DFT results

Task: estimate the r2SCAN meta-GGA result for Ti6CO2 (P-31m).
Answer: mass density 4.94 g cm⁻³, decomposition energy (negative if stable) 53 meV per atom, atomization energy per atom 6.14 eV/atom and total DOS at the Fermi energy 0.78 per eV per atom

Q: What does HSE06 hybrid DFT give for monoclinic WMgCa₂O₆ (P2₁/c)?
A: The theoretical bandgap is 4.9 eV.

Q: What does r2SCAN meta-GGA give for the orthorhombic AlCo₂Sc₂(001) surface (Immm)?
A: The specific surface energy is 1.5 J m⁻².

Q: What does r2SCAN meta-GGA give for UCuSb2 (P21/m)?
A: The theoretical bandgap is 0.0 eV.

Q: What does r2SCAN meta-GGA give for tetragonal SnIn₂CdN₄ (I4̄2m)?
A: The bulk modulus K is 136 GPa.

Q: What does r2SCAN meta-GGA give for trigonal In₃Pt₂ (P3̄m1)?
A: The mean atomic volume is 20 Å3/atom.

Task: estimate the B3LYP result for Pt2Sc2O7 (Fd-3m).
Answer: mean atomic volume 11 Å3/atom

Task: estimate the r2SCAN meta-GGA result for monoclinic AlBi₅GeO₁₂ (C2).
Answer: mass density 8.66 g cm⁻³, decomposition energy (negative if stable) 55 meV per atom and atomization energy per atom 4.34 eV/atom

Task: estimate the r2SCAN meta-GGA result for trigonal Bi₂ScLi₃ (P3̄m1).
Answer: total magnetic moment per atom 0.0 μB/atom

Q: What does r2SCAN meta-GGA give for monoclinic SnZnSbP (Cc)?
A: The mass density is 5.24 g cm⁻³, the decomposition energy (negative if stable) is 27 meV per atom and the atomization energy per atom is 2.83 eV/atom.

Task: estimate the r²SCAN+rVV10 result for the (21-31) surface of Cs3K (P63/mmc).
Answer: work function φ 2.0 eV

Q: What does r²SCAN+rVV10 give for monoclinic CrBi₈Sb₃S₁₆Br₄ (C2/m)?
A: The E_form is -0.5 eV/atom.

Q: What does r²SCAN+U give for monoclinic Co(HCO₂)₂·2H₂O (P2₁/c)?
A: The total magnetic moment per atom is 0.0 μB/atom.

Q: What does r2SCAN meta-GGA give for the stannite SnHgCu₂Te₄(102) surface?
A: The work function φ is 5.1 eV.

Task: estimate the the study of adsorption in BEEF-vdW (on RPBE's structures) result for the monoclinic Ti₃Hf₂C₄(001) surface (C2/m).
Answer: BEEF-vdW ensemble uncertainty in the H adsorption energy 0.08 eV

Q: What does r2SCAN meta-GGA give for BaAu12 (I4/mmm)?
A: The mean atomic volume is 20 Å3/atom.

Q: What does the study of adsorption in the RPA (on RPBE's orbitals and structures) give for the hexagonal RuTc(0001) surface (P6̄m2)?
A: The RPA energy of atop CO relative to its most stable non-atop site is -0.17 eV.

Task: estimate the HSE06 (on a learned potential's structures, which DFT didn't relax again where its forces were small, with any size correction from that potential's own relaxations, and in HSE06's lattice) result for Cu5O2(AsO4)2 (P-1) (remark: here with no correction for the supercell's size).
Answer: Cu vacancy migration barrier along the lowest-energy path (HSE06) 0.82 eV

Task: estimate the DFT (PBEsol) result for La16FePd31B32C16 (I-42m).
Answer: mean atomic volume 13 Å3/atom

Task: estimate the r2SCAN meta-GGA result for tetragonal Be₈MoGe₄Si₃P₁₆ (I4̄).
Answer: theoretical bandgap 0.3 eV

Task: estimate the RPBE result for tetragonal ordered Hf₀.₂Zr₀.₈N (I4/m).
Answer: DFT-RPBE adsorption energy E_ads of C 2.62 eV

Task: estimate the HSEsol result for monoclinic Ti₃GeO₈ (P2/m).
Answer: E_form -2.9 eV/atom

Task: estimate the HSE06 hybrid DFT result for tetragonal SnBeAg₂S₄ (I4̄2m).
Answer: theoretical direct band gap 1.51 eV, mass density 4.62 g cm⁻³ and decomposition energy (negative if stable) 35 meV per atom

Task: estimate the r²SCAN+rVV10 result for cubic ScBaO₃ (Pm3̄m).
Answer: total magnetic moment per atom 0.2 μB/atom